At the LAK on r2SCAN geometries level, an O atom (bonded to 3 In and 1 Zn; 3.61 Å from the defect) at an O vacancy (charge +2; the missing O was bonded to 2 In and 2 Zn; nearest metals In at 2.3 Å, In at 2.5 Å, Zn at 2.5 Å, Zn at 2.7 Å and Zn at 2.8 Å) in In-Ga-Zn oxide (amorphous, 5:1:3 metal atomic ratio) (remark: such values missed their lab check; a learned potential made the glass; includes a lasting rearrangement of the glass) shows a ¹⁷O quadrupole coupling constant (C_Q) of 2.41 MHz.
At the DFT (r2SCAN) level, an O atom (bonded to 1 In and 2 Ga at 1.80 to 2.22 Å) in amorphous In-Ga-O with In:Ga = 1:2 (sample 8, generated by quenching, no defect introduced) (remark: such values missed their lab check; a learned potential made the glass) shows a ¹⁷O quadrupole coupling constant (C_Q) of 4.29 MHz and an asymmetry parameter of the nuclear quadrupole interaction of 0.76.
According to LAK on r2SCAN geometries, an O atom (bonded to 3 Ga; 2.92 Å from the defect) at an O vacancy (charge 0; the missing O was bonded to 1 In and 2 Ga; nearest metals Ga at 1.6 Å, Ga at 2.1 Å, In at 2.2 Å, Ga at 3.0 Å and Ga at 3.3 Å) in amorphous In-Ga-O with In:Ga = 1:5 (remark: such values missed their lab check; a learned potential made the glass) has a ¹⁷O quadrupole coupling constant (C_Q) of 4.50 MHz.
According to LAK on r2SCAN geometries, an O atom (bonded to 4 Zn; 3.18 Å from the defect) at interstitial H (charge +1; as a hydroxyl; nearest metals Zn at 2.3 Å, Zn at 2.5 Å, Zn at 2.5 Å, Zn at 2.6 Å and Zn at 2.7 Å) in amorphous Ga-Zn-O with Ga:Zn = 1:5 (remark: such values missed their lab check; a learned potential made the glass) has a ¹⁷O quadrupole coupling constant (C_Q) of 2.05 MHz.
According to HSE06 on r2SCAN geometries, an O atom (bonded to 3 In at 2.06 to 2.21 Å) in In-Ga-Zn oxide (amorphous, 3:1:1 metal atomic ratio) (sample 8, generated by quenching, no defect introduced) (remark: such values missed their lab check; a learned potential made the glass) has a ¹⁷O quadrupole coupling constant (C_Q) of 3.58 MHz.
At the DFT (r2SCAN) level, an O atom (neighbours Ga at 1.83 Å (which has 4 O), In at 2.11 Å (5 O), In at 2.13 Å (4 O); 2.59 Å from the defect) at an O vacancy holding one H (charge +1; as H on metal; the missing O was bonded to 3 In; nearest metals In at 2.0 Å, In at 2.1 Å, In at 2.4 Å, Ga at 3.1 Å and Zn at 3.3 Å) in In-Ga-Zn oxide (amorphous, 2:3:1 metal atomic ratio) (remark: such values missed their lab check; a learned potential made the glass) shows a ¹⁷O quadrupole coupling constant (C_Q) of 5.23 MHz and an asymmetry parameter of the nuclear quadrupole interaction of 0.56.
According to HSE06 on r2SCAN geometries, an O atom (bonded to 1 Ga and 2 Zn; 3.75 Å from the defect) at an O vacancy (charge +2; the missing O was bonded to 1 In and 1 Ga; nearest metals In at 2.3 Å, Zn at 2.9 Å, Ga at 3.1 Å, In at 3.2 Å and In at 3.3 Å) in amorphous InGaZnO4 quenched at 3 K/ps (remark: such values missed their lab check; a learned potential made the glass; includes a lasting rearrangement of the glass) has a ¹⁷O quadrupole coupling constant (C_Q) of 5.92 MHz.
At the HSE06 on r2SCAN geometries level, an O atom (bonded to 2 Ga and 1 Zn at 1.81 to 1.96 Å) in amorphous Ga-Zn-O with Ga:Zn = 5:1 (sample 6, generated by quenching, no defect introduced) (remark: such values missed their lab check; a learned potential made the glass) shows a ¹⁷O quadrupole coupling constant (C_Q) of 5.38 MHz.
According to DFT (r2SCAN), an O atom (bonded to 1 In, 1 Ga and 2 Zn at 1.86 to 2.14 Å) in In-Ga-Zn oxide (amorphous, 1:1:2 metal atomic ratio) (sample 7, generated by quenching, no defect introduced) (remark: such values missed their lab check; a learned potential made the glass) has a ¹⁷O quadrupole coupling constant (C_Q) of -3.99 MHz and an asymmetry parameter of the nuclear quadrupole interaction of 0.56.
According to LAK on r2SCAN geometries, an O atom (bonded to 1 In and 2 Zn; to 1 In and 3 Zn without the defect; 2.91 Å from the defect) at interstitial H (charge -1; as a hydroxyl; nearest metals Zn at 2.2 Å, Zn at 2.4 Å, Zn at 2.5 Å, Zn at 2.5 Å and Zn at 2.6 Å) in amorphous In-Zn-O with In:Zn = 1:3 (remark: such values missed their lab check; a learned potential made the glass; it may ionize in a larger cell; metals trap two of the electrons, and in HSE06 such forms are almost never as stable as charge +1) has a ¹⁷O quadrupole coupling constant (C_Q) of 4.86 MHz.
At the HSE06 on r2SCAN geometries level, an O atom (bonded to 1 In, 1 Ga and 1 Zn at 1.80 to 2.14 Å) in amorphous In-Ga-Zn oxide (In:Ga:Zn = 1:2:1) (defect-free, quenched sample 8) (remark: such values missed their lab check; a learned potential made the glass) shows a ¹⁷O quadrupole coupling constant (C_Q) of 5.59 MHz.
According to DFT (r2SCAN), an O atom (bonded to 3 Ga; 3.63 Å from the defect) at interstitial H (charge -1; as a hydroxyl; nearest metals Ga at 2.4 Å, Ga at 2.6 Å, Ga at 2.8 Å, Ga at 2.8 Å and Ga at 2.9 Å) in amorphous Ga2O3 (remark: such values missed their lab check; a learned potential made the glass; metals trap two of the electrons) has a ¹⁷O quadrupole coupling constant (C_Q) of 5.62 MHz and an asymmetry parameter of the nuclear quadrupole interaction of 0.83.
At the LAK on r2SCAN geometries level, an O atom (bonded to 2 Ga and 1 Zn; to 2 Ga and 2 Zn without the defect; 3.51 Å from the defect) at interstitial H (charge +1; as a hydroxyl; nearest metals Zn at 2.4 Å, Zn at 2.4 Å, Zn at 2.4 Å, Zn at 2.6 Å and In at 2.7 Å) in amorphous In-Ga-Zn oxide (In:Ga:Zn = 1:1:4) (remark: such values missed their lab check; a learned potential made the glass; includes a lasting rearrangement of the glass) shows a ¹⁷O quadrupole coupling constant (C_Q) of 4.10 MHz.
According to LAK on r2SCAN geometries, an O atom (bonded to 1 In, 2 Ga and 1 Zn; 3.87 Å from the defect) at an O vacancy (charge +2; the missing O was bonded to 3 Ga; nearest metals Ga at 2.3 Å, Ga at 2.3 Å, Ga at 2.9 Å, Zn at 3.0 Å and Ga at 3.0 Å) in In-Ga-Zn oxide (amorphous, 1:4:1 metal atomic ratio) (remark: such values missed their lab check; a learned potential made the glass; includes a lasting rearrangement of the glass) has a ¹⁷O quadrupole coupling constant (C_Q) of -2.47 MHz.
At the LAK on r2SCAN geometries level, an O atom (bonded to 4 Zn; 3.44 Å from the defect) at an O vacancy (charge +2; the missing O was bonded to 1 In and 3 Zn; nearest metals Zn at 2.1 Å, Zn at 2.3 Å, In at 2.6 Å, Zn at 2.9 Å and Zn at 2.9 Å) in amorphous In-Zn-O with In:Zn = 1:2 (remark: such values missed their lab check; a learned potential made the glass) shows a ¹⁷O quadrupole coupling constant (C_Q) of -1.71 MHz.
According to HSE06 on r2SCAN geometries, an O atom (bonded to 2 In and 1 Ga; 3.30 Å from the defect) at an O vacancy holding one H (charge +1; as H on metal; the missing O was bonded to 2 In and 1 Ga; nearest metals Ga at 1.9 Å, In at 2.1 Å, In at 2.2 Å, In at 3.4 Å and In at 3.6 Å) in amorphous In-Ga-O with In:Ga = 2:1 (remark: such values missed their lab check; a learned potential made the glass) has a ¹⁷O quadrupole coupling constant (C_Q) of -5.01 MHz.